With PET-OMAD-S (machine-learned potential), we obtain for InSnSb in R3m a mean atomic volume of 28.9 Å³/atom.

Calculations on Ge5Si4C in Imm2 (at 2.5 GPa) with DFT-r2SCAN yield a distance from germanium to the furthest atom in its first coordination sphere of 2.381 angstrom and a ΔV/V of -2.506 %.